Simulation summary

According to r2SCAN-D4//PBE0-D3(BJ), the gas-phase reaction InH2(OEt) → InH2(OH) + C2H4 (remark: not checked against measurements) has an activation enthalpy at 298 K (one step) of 235.9 kJ/mol.